Simulation summary

Formula, Symmetry, Theory, Formation enthalpy [eV/atom], experiment
Al3CoO6, R32, r2SCAN meta-GGA, -2.79, -
HfMnLaO5, P21, r2SCAN+U, -3.29, -
Al3ScC3, P63/mmc, r2SCAN meta-GGA, -0.49, -
Ba2Sb2O7, Imma, r2SCAN meta-GGA, -2.24, -
monoclinic CuF2, P21/c, r2SCAN+rVV10, -1.85, "formation enthalpy -538.9 kJ/mol (monoclinic, 298 K)"
Sc16RuGa6Al9, Fm-3m, r2SCAN meta-GGA, -0.54, -
La2GeTe4, Cc, r2SCAN+rVV10, -1.27, -
Cs6LiTl5Sn7, P1, r2SCAN meta-GGA, -0.26, -